First-principles data

crystal; space group; functional; result
Cs3IBr2; No. 164; r²SCAN+rVV10 shifted to the HSE06 gap; "n∞ 1.65; ε∞ 2.73; refractive index n (λ = 589 nm) 1.68; Δn(λ → ∞) 0.003; birefringence at a wavelength of 589 nm 0.003; constringence 32"
Sc4Ir5Ga; No. 123; r2SCAN; "interband part of Im ε(ω) at a photon energy of 0.5 eV 89; interband part of Im ε(ω) at a photon energy of 0.75 eV 69; interband part of Im ε(ω) at a photon energy of 1 eV 71; interband part of Im ε(ω) at a photon energy of 1.25 eV 38; interband part of Im ε(ω) at a photon energy of 1.5 eV 22; interband part of Im ε(ω) at a photon energy of 2 eV 16"